First-principles data

BP in P6₃/mmc, freestanding sheet, 2-layer slab by DFT-PBE -> ionization energy 5.5 eV
(001) CdSe₂O₅ surface in C2/c, t_film = 10.4 Å by PBEsol+D3 -> ionization energy 6.5 eV
LiO4Br, Cl substituting for Br in a sheet, 1 in 4 by DFT-PBEsol -> ionization energy 8.2 eV
AlB3N4 in P3m1, (11-20) surface, 4.1 Å film by revPBE+D3(BJ) -> ionization energy 5.1 eV
(010) Na₂Bi₂S₃Te surface in Cm, t_film = 4.2 Å by DFT-PBE -> ionization energy 4.9 eV
Al₂TeSe, freestanding sheet by WC (remark: doubtful) -> ionization energy 5.2 eV
SnPtS₂Se₂ in Pm, freestanding sheet, 2-layer slab by r2SCAN+rVV10 (remark: doubtful) -> ionization energy 5.5 eV
In2GaAs2Sb in Imm2, (100) surface, 4.3 Å film by DFT (r2SCAN) -> ionization energy 5.2 eV
(112̄0) Mg₃SSe₂ surface in P3m1, t_film = 4.2 Å by DFT-PBE -> ionization energy 6.4 eV
MgZnF4, (100) film, about 13 Å thick ({110} on the underlying tetragonal axes), with Cl for the outermost F by HSE06@PBE -> ionization energy 7.9 eV
(010) Cd₅Se₂Te₃ surface in Cm, t_film = 6.9 Å by DFT-PBE -> ionization energy 5.4 eV
CrOCl, sheet by DFT (r2SCAN) -> ionization energy 6.5 eV